Calculated properties

PET-OMat-S (machine-learned potential) run on In4Al7GeAs10Sb2 (Pm), close pair finished: interaction energy of the pair (negative for attraction) = -0.015 eV
DFT (PBEsol) run on HfMo11Ge4 (C2), middle pair (remark: doubtful) finished: interaction energy of the pair (negative for attraction) = 0.206 eV
DFT (PBEsol) run on Rb6In5GeAs6 (P-1), middle pair (remark: doubtful) finished: interaction energy of the pair (negative for attraction) = 0.005 eV
r2SCAN+SOC run on AlPt13Pd2 (Amm2), close pair (remark: doubtful: it includes the strain energy of another functional's geometry) finished: interaction energy of the pair (negative for attraction) = 0.149 eV